Computed values

gaseous InH(NEt2)⁻, singlet, anion of: (diethylamido)hydridoindium by ωB97X-D3(BJ) → ZPE 3.859 eV